When a nanosheet of Zr2TiS6 is calculated with HSE03, the calculated lowest direct band-gap energy E_dir is 1.292 eV.